Computed values

monoclinic Cr1 N9 Ta17 (Cm), element: N, hole: whole by r2SCAN, with a whole hole -> cross-section at the first peak of the N K edge with a whole hole 1.986 Mb